First-principles data

crystal  symmetry  method  electron effective mass [m0]
rhombohedral NaSTeY  R3m  r2SCAN+rVV10  0.54
monoclinic GaIrS₂Sn  Cm  r2SCAN meta-GGA  0.33
monoclinic O₃Pb₂Tl₂  C2/c  r2SCAN meta-GGA  0.44
rhombohedral CaHfN₂  R3̄m  r2SCAN meta-GGA  0.31
monoclinic S₄SeTe₂Y₄  C2/m  r2SCAN+rVV10  0.58
BaSr2AlO4F  I4/mcm  r2SCAN meta-GGA  1.10
tetragonal In₂S₂Te  I4₁md  r2SCAN+rVV10  0.25
lacunar spinel GaS₈Ti₄  -  HSE06 hybrid DFT  0.75
monoclinic iron(II) oxide  C2/m  r2SCAN+U  0.36
monoclinic C₁₆H₁₈FNO₂  C2  r2SCAN+rVV10  16.00
monoclinic Ca₂O₆RhZn  P2₁/c  r2SCAN meta-GGA  2.30
triclinic Ga₂S₃TeZn  P1  r2SCAN meta-GGA  0.24
triclinic Cr₂RuSe₄  P1̄  r2SCAN meta-GGA  4.20
monoclinic Bi₂O₈PuTl  C2/m  r2SCAN meta-GGA  1.90
orthorhombic CuLuSSe₂Sr  Cmcm  r2SCAN meta-GGA  0.52
cubic CoH₆K₂Rb  Fm3̄m  r2SCAN meta-GGA  0.70